Compound & Symmetry & Case & Theory & Remark & Log10 of the solubility in Ar atoms per host atom (100 °C) & Log10 of the solubility in Ar atoms per host atom (400 °C) & Log10 of the solubility in Ar atoms per host atom (800 °C) \\
\hline
IrAl & Pm-3m & interstitial Ar, under 1 bar of Ar, if no compound forms & r2SCAN+rVV10 on rescaled r2SCAN geometries & not checked against measurements; the real crystal is probably full of vacancies, unlike this ideal one; the small cell strains the interstitial, raising its energy & -209.2 & -118.9 & -76.9 \\
cubic platinum dialuminide (PtAl$_{2}$) & Fm$\bar{3}$m & Ar interstitial, kick-out configuration with Ar on the Pt site, P_Ar = 1 bar, in the absence of compound formation & r2SCAN & not checked against measurements; the lowest interstitial has a host atom off its site, which may take a high barrier to reach; in the undisturbed crystal it would dissolve less, bind to vacancies much more strongly and perhaps move faster & -69.6 & -41.1 & -27.9 \\